- SiO2 (space group P6222): SCAN+rVV10 total-energy difference E − E_I41/amd -45.21 meV/atom